First-principles data

Compound	Symmetry	System	Functional	Volume [Å³/atom]
C3Si	Pmma	+3% biaxial strain in the (001) plane	rSCAN	8.4